K5AgO (potassium silver oxide) (space group C2/c); r2SCAN; K–O nearest-neighbor distance: 2.60 Å; K–Ag nearest-neighbor distance: 3.44 Å